With r²SCAN, we obtain for Pt2PdSi in Imma, no. 74 a crystal density of 14.76 g/cm³, a cohesive energy per atom of 5.58 eV per atom and an electronic density of states at the Fermi level N(E_F) of 0.17 per eV per atom. With GGA-PBE, we obtain for Ti9Rh7 in Pm-3m, no. 221 a crystal density of 7.91 g/cm³, a signed distance to the hull of all other phases (positive above) of 16 meV per atom, a cohesive energy per atom of 6.16 eV per atom and an electronic density of states at the Fermi level N(E_F) of 1.15 per eV per atom. With GGA-PBE, we obtain for Eu2VBr6 in R-3, no. 148 a crystal density of 4.16 g/cm³, a signed distance to the hull of all other phases (positive above) of 36 meV per atom and a cohesive energy per atom of 3.57 eV per atom. Calculations on Fe4Pt in R-3m, no. 166 with r²SCAN yield a crystal density of 10.91 g/cm³, a cohesive energy per atom of 5.04 eV per atom and an electronic density of states at the Fermi level N(E_F) of 0.487 per eV per atom. With r²SCAN+rVV10, we obtain for CsCuBr2 in C2/c a crystal density of 4.63 g/cm³, a signed distance to the hull of all other phases (positive above) of 13 meV per atom and a cohesive energy per atom of 3.17 eV per atom. With r²SCAN+rVV10, we obtain for ordered YBr0.5Cl2.5 in Cm, no. 8 a crystal density of 2.94 g/cm³ and a cohesive energy per atom of 4.68 eV per atom. Calculations on YbMg in Pm-3m, no. 221 (ISPIN = 1) with GGA-PBE yield a crystal density of 5.64 g/cm³, a cohesive energy per atom of 1.69 eV per atom and an electronic density of states at the Fermi level N(E_F) of 1.10 per eV per atom. Calculations on PbBiO2Br in P4/mmm, no. 123 with r²SCAN+rVV10 yield a crystal density of 8.68 g/cm³ and a cohesive energy per atom of 3.93 eV per atom. With r²SCAN+rVV10, we obtain for CdI2-type FeBr2 in P-3m1 a crystal density of 4.79 g/cm³, a signed distance to the hull of all other phases (positive above) of -98 meV per atom and a cohesive energy per atom of 3.33 eV per atom. Experiment gives it a density of 4.64 g/cm³ (CdI2 type) and a cohesive energy of 3.09 eV per atom (heats of formation). Calculations on TmHg3 in P6_3/mmc, no. 194 with r²SCAN yield a crystal density of 14.10 g/cm³, a signed distance to the hull of all other phases (positive above) of -48 meV per atom and an electronic density of states at the Fermi level N(E_F) of 0.47 per eV per atom. With GGA-PBE, we obtain for Cs3SrCa2Bi3 in Cmme, no. 67 a crystal density of 4.58 g/cm³, a signed distance to the hull of all other phases (positive above) of 3 meV per atom and a cohesive energy per atom of 2.42 eV per atom. Calculations on K3Sc4S8 in R-3m, no. 166 with r²SCAN yield a crystal density of 2.53 g/cm³, a signed distance to the hull of all other phases (positive above) of 54 meV per atom, a cohesive energy per atom of 4.76 eV per atom and an electronic density of states at the Fermi level N(E_F) of 0.37 per eV per atom.